We ran B3LYP-D4/C-PCM with no outer waters on the water-solvated [Sb(C2H4NO2)2(OH)(H2O)] complex (distorted pentagonal pyramidal, singlet, ligand bound by 2 amine N and 2 carboxyl O; ligand, in any protonation state: glycinate) and found that its O-H bond distance (most positive H) is 0.971 Å, its vibrational zero-point energy is 463.8 kJ/mol and its CN_Sb is 6.
When a Ga atom (bonded to 4 O at 1.82 to 1.90 Å) in amorphous phase of In-Ga-Zn-O with 3:2:1 cation stoichiometry (defect-free quenched configuration #8) is calculated with r2SCAN (remark: such values missed their lab check; a learned potential made the glass), the C_Q (e²qQ/h) of ⁷¹Ga is 21.3 MHz and the quadrupole asymmetry parameter η is 0.12.
When CH2C(O)CHC(CH)O(ads) → CHC(O)CHC(CH)O(ads) + H(ads) on the Ir(100) surface is calculated with RPBE//rev-vdW-DF2 (remark: not checked against measurements), the reaction energy for separately adsorbed reactants and products is -0.14 eV.
When gaseous Ni((CH3)3CNH)Cl is calculated with ωB97M-V//ωB97X-D3(BJ), the GS spin multiplicity is 3.
When gallium vacancy near the heterointerface of pseudomorphic Al0.25Ga0.75N grown on GaN(0001) (6.2 Å into the GaN from interface 1 (Ga-face (0001) GaN against Al0.25Ga0.75N), site bonded to 4 N) is calculated with r2SCAN (remark: one site in one model; the same calculation in HSE06 missed its lab check), the effective correlation energy U for defect charge q = -1 is 0.39 eV and the effective correlation energy U for defect charge q = -2 is 0.41 eV.
We ran RPBE on r2SCAN geometries on Ta_Mo in MoN (Pnma, No. 62) (remark: not checked against measurements; the perfect host can distort, which makes this less sure) and found that its solution energy of Ta relative to bulk Ta and bulk Mo is -1.07 eV.
When the gas-phase abstraction GeCl2 + SiCl3 → GeCl + SiCl4 is calculated with PBE0-D3(BJ)//ωB97X-D3(BJ), the enthalpy change of the reaction at 298 K is -40.7 kJ/mol.
When the aqueous conversion of [Pb(C4H5O6)(H2O)4]⁺ (roughly square pyramidal, singlet, ligand bound by 1 carboxyl O, protonated at alcohol O ×2 and carboxyl O) to [Pb(C4H5O6)(H2O)3]⁺ (seesaw, singlet, ligand bound by 1 carboxyl O, protonated at alcohol O ×2 and carboxyl O) (balanced by liquid water; ligand, in any protonation state: L-tartrate) is calculated with ωB97M-V/SMD//B3LYP-D4 with no outer waters (remark: not checked against measurements), the standard Gibbs free energy change at 25 °C is 2.0 kJ/mol.
When Ti_Hf–Zr_Hf in HfO2 (Pca21, No. 29) (charge -2, spin 1, about C1 symmetry, nucleus: Hf with 7 O at 2.06 to 2.28 Å, 3.51 Å from the atom with the most spin) is calculated with HSE06 (remark: hardly checked against measurements for such a metal; the electron may be partly the host's own; the isotropic part lacks core polarization), the A_iso(¹⁷⁷Hf) is 2.81 MHz and the dipolar ¹⁷⁷Hf hyperfine coupling constant T (A∥ = a_iso + 2T) is 0.13 MHz.
We ran PBEsol on HSE06 geometries on Ta_Hf in ordered Hf0.5Zr0.5O2 (Pc, No. 7) (polar orthorhombic phase, Hf and Zr in alternate (001) planes, charge 0, spin 1/2, about C1 symmetry, nucleus: Hf with 7 O at 2.03 to 2.27 Å, 3.77 Å from the atom with the most spin) (remark: hardly checked against measurements for such a metal; the isotropic part lacks core polarization) and found that its A_iso(¹⁷⁷Hf) is 2.64 MHz and its dipolar ¹⁷⁷Hf hyperfine coupling constant T (A∥ = a_iso + 2T) is 0.49 MHz.
We ran r2SCAN on HSE06 geometries on O_C–Si_C in 4H-SiC (4H polytype, charge +1, spin 1/2, on the hexagonal site of C and the quasi-cubic site of C, about Cs symmetry, nucleus: Si with 4 Si at 2.15 to 2.20 Å, part of the defect, 3.12 Å from the atom with the most spin) (remark: this charge is never the stable one; the isotropic part lacks core polarization) and found that its isotropic hyperfine interaction with the ²⁹Si nucleus is 2.79 MHz and its ²⁹Si dipolar hyperfine coupling T (A∥ = a_iso + 2T) is -0.58 MHz.
We ran RPBE ΔSCF on r2SCAN+rVV10 geometries on a W atom (in Cl4W; bonded to 4 Cl, and to N of the surface) of the adsorbed product of the step WCl5 → WCl4* + Cl* on clean TiN(100) surface (adsorbed at an areal density of 0.86/nm²) (remark: not checked against measurements; may be in another magnetic state; the product may have lower forms; less sure for a transition metal in a compound) and found that its E_B(W 4f7/2) + Φ(adsorbate-free surface) − E_B(W 4f7/2 of W bonded to 6 F in gas-phase WF6) is -10.66 eV.
We ran r2SCAN on an Al vacancy near the interface of SiO2 on the polar faces of Al0.25Ga0.75N (1.4 Å into the Al0.25Ga0.75N from interface 2, the N face, (000-1), of Al0.25Ga0.75N against SiO2, at a site bonded to 4 N) (remark: one site in one model; shallow levels aren't counted; the defect moves or rebonds away from this site; includes a wider rearrangement of the stack) and found that its stable charge state at the VBM of Al0.25Ga0.75N is 3 e and its stable charge state at the CBM of Al0.25Ga0.75N is -3 e.
When Si-O scission by HF2⁻(aq) in Si(CH2CH2CF3)(CH3)2-OSiH3 (silylated oxide/low-k cluster model) (1 M etchant, 3 more waters treated explicitly, associative channel) is calculated with ωB97M-V/SMD//B3LYP-D4 (remark: this method missed its lab check; the change with temperature is unreliable), the effective activation Gibbs energy at 80 °C (maximum rise above the lowest preceding minimum, reactants included) is 95.3 kJ/mol and the base-10 logarithm of the per-bond Eyring rate in s⁻¹ at 80 °C and an etchant concentration of 1 mol L⁻¹ is -1.2.
When the reaction Br* + H* → HBr(g) (recombinative desorption) at facing atoms of two dimer rows (Ge-Br and Ge-H) on otherwise H-terminated Ge(001)-(2×1) (2.56 nm² simulation cell) is calculated with HSE06-D3(BJ)//r2SCAN+rVV10 (remark: r2SCAN+rVV10 missed its lab check on barriers; a spin crossing wasn't calculated), the activation energy is 2.29 eV.
We ran HSE06 (partly with r2SCAN force constants) + T-matrix and Boltzmann transport on Cr on Zn's site in wurtzite ZnO (P63mc) (charge +2, 2 unpaired electrons, no free-carrier scattering, 1e20 defects/cm³) (remark: the same calculation in r2SCAN missed its lab check on dopants that give free carriers; the defect's scattering is probably a little low; leaves out scattering by the defect's spin or reorientation) and found that its mean defect scattering rate of 1.5 THz phonons is 1.2 ns⁻¹, its mean defect scattering rate of 2 THz phonons is 4.1 ns⁻¹, its mean defect scattering rate of 3 THz phonons is 49 ns⁻¹ and its mean defect scattering rate of 4 THz phonons is 68 ns⁻¹.